At the PBE level, SnS (P213) shows a mass density of 4.51 g/cc, an energy relative to the most stable decomposition products of 34 meV/atom and a crystal binding energy relative to isolated atoms of 3.54 eV/atom. Experimentally, SnS (Pnma) has a density of 5.27 g/cm³ and a cohesive energy of 682 kJ/mol (heats of formation).
According to r2SCAN, LiTi2O3 (Immm) has a mass density of 4.62 g/cc, a crystal binding energy relative to isolated atoms of 6.06 eV/atom and a Fermi-level density of states of 0.074 per eV per atom.
According to r2SCAN, Ge3Li9Mn4O16 (R3) has a mass density of 4.50 g/cc, an energy relative to the most stable decomposition products of 53 meV/atom, a crystal binding energy relative to isolated atoms of 4.73 eV/atom and a Fermi-level density of states of 0.01 per eV per atom.
At the r2SCAN level, CoCrMoO6 (P-421m) shows a mass density of 5.69 g/cc and a crystal binding energy relative to isolated atoms of 5.37 eV/atom.
At the r2SCAN+U level, CrO5Sr3 (P63mc) shows a mass density of 4.37 g/cc and an energy relative to the most stable decomposition products of 30 meV/atom.
According to r2SCAN+D4, Li2PtS2 (C2/m) has a mass density of 5.54 g/cc and an energy relative to the most stable decomposition products of 70 meV/atom.
According to r2SCAN, Gd3HCO2 (R-3m) has a mass density of 8.23 g/cc, an energy relative to the most stable decomposition products of 35 meV/atom and a crystal binding energy relative to isolated atoms of 5.98 eV/atom.
At the PBE level, Na(PF6)Ar (F-43m) shows a mass density of 2.25 g/cc, an energy relative to the most stable decomposition products of 69 meV/atom and a crystal binding energy relative to isolated atoms of 3.63 eV/atom.
According to r2SCAN+rVV10, Br6K3Lu (P21/c) has a mass density of 3.78 g/cc, an energy relative to the most stable decomposition products of 6 meV/atom and a crystal binding energy relative to isolated atoms of 3.67 eV/atom.
At the r2SCAN+rVV10 level, double perovskite MoNiO6Sr2 (I4/m) shows a mass density of 5.90 g/cc, an energy relative to the most stable decomposition products of -45 meV/atom and a crystal binding energy relative to isolated atoms of 5.78 eV/atom.
According to r2SCAN, Ge4Mn8Sc (P6/mmm) has a mass density of 6.95 g/cc, an energy relative to the most stable decomposition products of 148 meV/atom, a crystal binding energy relative to isolated atoms of 3.63 eV/atom and a Fermi-level density of states of 0.52 per eV per atom.
At the r2SCAN level, Fe2Li2O12Sb3 (P2) shows a mass density of 5.44 g/cc, an energy relative to the most stable decomposition products of 54 meV/atom and a crystal binding energy relative to isolated atoms of 4.50 eV/atom.